First-principles data

Hf$_{3}$Co$_{6}$B$_{3}$SiGe$_{2}$ in Fmm2, #42 by r²SCAN+rVV10 → heat of formation -0.54 eV per atom
Ga$_{7}$AlSb$_{8}$ in Pmm2, #25, $\mathrm{Al_{Ga}}^{0}$ (site 3 of 5), 32-atom cell, chemical potentials of the pure elements by MS0 (remark: doubtful: it includes the strain energy of another functional's geometry) → energy of formation -0.21 eV
ZrVTe4, As substituting for Te (next to 1 V and 2 Zr) in a sheet, 1 in 24 by GGA-PBEsol (remark: doubtful) → work function Φ 4.85 eV
HfPtNiZn in I$\bar{4}$m2, #119 by GGA-PBEsol → mean density of states in a window of roughly ±0.4 eV centred on E$_{F}$ 0.487 states/eV per atom